crystal  symmetry  method  onset of direct absorption at 1 per μm [eV]  calculated onset above band gap [eV]  onset of direct absorption at 10 per μm [eV]  direct absorption at 589 nm [per μm]  efficiency of an ideal solar cell 0.5 μm thick by direct absorption [%]
tetragonal CaCu<sub>2</sub>O<sub>4</sub>  I4<sub>1</sub>/amd  r²SCAN shifted to the HSE06 gap  3.12  0.47  3.97  0.00  2.7